nickeline (nickel arsenide) was studied in GGA-PBEsol, where its total magnetic moment per atom equals 0.00 μB per atom. NaO2 [Pnnm] was studied in r2SCAN+rVV10, where its total magnetic moment per atom equals 0.00 μB per atom. ThPdSn [Pnma] was studied in DFT-LDA, where its total magnetic moment per atom equals 0.00 μB per atom. VCo3Si6 [P-4c2] was studied in r2SCAN meta-GGA, where its total magnetic moment per atom equals 0.00 μB per atom. BeCN2 [I-4m2] was studied in HSE06 hybrid DFT, where its total magnetic moment per atom equals 0.00 μB per atom. Within r2SCAN+rVV10, germanium monosulfide [Cmcm] is found to have a total magnetic moment per atom of 0.00 μB per atom. Within GGA-PBEsol, NaBa2Y3Ag3Te9 [Cmcm] is found to have a total magnetic moment per atom of 0.00 μB per atom. Within r2SCAN meta-GGA, Zr12Sn2WTcO32 [Fmm2] is found to have a total magnetic moment per atom of 0.00 μB per atom. Zr2TeO7 [P2_1/c] was studied in r2SCAN meta-GGA, where its total magnetic moment per atom equals 0.00 μB per atom. Within r2SCAN+rVV10, Sc3ZrP4 [Pm-3m] is found to have a total magnetic moment per atom of 0.00 μB per atom. MgZrAs2 [I4_1/amd] was studied in r2SCAN meta-GGA, where its total magnetic moment per atom equals 0.00 μB per atom. Within r2SCAN meta-GGA, MgPdTeO6 [Pnc2] is found to have a total magnetic moment per atom of 0.00 μB per atom.